1. Bi2Sn3Te6 (R-3m), neutral Te vacancy (VTe), Te-rich: r2SCAN+rVV10 defect formation energy 1.80 eV
2. BaGdCuSe3 (Cmcm), neutral Se vacancy (VSe), Se-rich: r2SCAN+rVV10 defect formation energy 4.06 eV
3. BaAgP (P63/mmc), neutral Ag vacancy (VAg), Ag-rich: DFT (r2SCAN) defect formation energy 0.24 eV
4. wurtzite-stannite Li2CdGeS4, neutral S vacancy (VS), S-rich: r2SCAN+rVV10 defect formation energy 2.33 eV
5. Sr3Au4Ga4 (Immm), neutral Sr vacancy (VSr), Sr-rich: DFT (r2SCAN) defect formation energy 3.25 eV
6. Ba2Mg15Al2 (C2/m), neutral Mg vacancy (VMg), Mg-rich: r2SCAN+rVV10 defect formation energy 0.99 eV
7. MgZnSi2Sb4 (I-4), neutral Si vacancy (VSi), Si-rich: DFT (r2SCAN) defect formation energy 1.21 eV
8. CoAl2O4 spinel, neutral O vacancy (VO), O-rich: r2SCANh defect formation energy 6.59 eV
9. NaBi3Se5 (C2/m), neutral Bi vacancy, Bi-rich: r2SCAN+rVV10 defect formation energy 2.77 eV
10. Ag2BeGeSe4 (I-4), neutral Se vacancy (VSe), Se-rich: DFT (r2SCAN) defect formation energy 1.87 eV
11. SnGe7O16 (Pmmm), neutral O vacancy (VO), O-rich: hybrid DFT (HSE06) defect formation energy 4.23 eV
12. Na3AgIn2 (Fd-3m), neutral In vacancy (VIn), In-rich: DFT (r2SCAN) defect formation energy 1.16 eV
13. FeTi2O5 (Cmcm), neutral Ti vacancy (VTi), Ti-rich: r2SCAN+U defect formation energy 7.35 eV
14. Pt3Bi2S2 (I213), neutral S vacancy (VS), S-rich: DFT (r2SCAN) defect formation energy 1.75 eV
15. Gd3Pt5 (P-62m), neutral Pt vacancy (VPt), Pt-rich: r2SCAN+rVV10 defect formation energy 2.01 eV
16. BaHgO2 (R-3m), neutral O vacancy (VO), O-rich: DFT (r2SCAN) defect formation energy 2.39 eV
17. Pb4GeTeS4 (R3m), neutral Pb vacancy, Pb-rich: r2SCAN+rVV10 defect formation energy 1.46 eV
18. V4GaC3 (P63/mmc), neutral Ga vacancy (Vac_{Ga}), Ga-rich: DFT-PBEsol defect formation energy 2.17 eV
19. Cu4ZrS4 (I-42m), neutral Cu vacancy (VCu), Cu-rich: DFT (r2SCAN) defect formation energy 0.39 eV
20. GeSi7 (P-43m), neutral Si vacancy (VSi), Si-rich: DFT (r2SCAN) defect formation energy 3.84 eV
21. Ca5Co3Si4O16 (P-1), neutral O vacancy (VO), O-rich: r2SCAN+U defect formation energy 5.91 eV
22. InSiS3 (P-31m), neutral S vacancy (VS), S-rich: HSE06+D3 defect formation energy 2.89 eV
23. Ruddlesden-Popper Ba2ZrO4 (I4/mmm), neutral O vacancy (VO), O-rich: DFT (r2SCAN) defect formation energy 6.61 eV
24. wurtzite-stannite Cu2ZnSiSe4, neutral Se vacancy (VSe), Se-rich: r2SCAN+rVV10 defect formation energy 2.67 eV